[PBEsol] tetragonal Al4 Co5 Ti1 [#123]: mean atomic volume = 11.6 A^3/atom
[PET-OMat-S (machine-learned potential)] monoclinic Ga1 La1 Se2 [#8]: mean atomic volume = 25.3 A^3/atom